DFT results

r2SCAN+U gives Rh₂NiLi₂O₆ [C2/m, monoclinic] a volume of 10 A^3/atom.
r²SCAN gives Ir₂Ni₃Co [Fddd, orthorhombic] a volume of 12 A^3/atom.
r²SCAN predicts that Rh₂AgF₁₁ [I4/mcm, tetragonal] has a volume of 14 A^3/atom.
r2SCAN+rVV10 gives La4RhIrSe2 [P2/m] a volume of 27 A^3/atom.
r2SCAN+rVV10 gives C₂₈H₄₆Pb [P-1, triclinic] a volume of 8 A^3/atom.
r²SCAN gives cobaltous iodate (Co(IO₃)₂) [P2₁, monoclinic] a volume of 15 A^3/atom.
r²SCAN predicts that Ba₄GeP [P4/mmm, tetragonal] has a volume of 40 A^3/atom.
r²SCAN gives UAc₂CeN₄ [P2/m, monoclinic] a volume of 18 A^3/atom.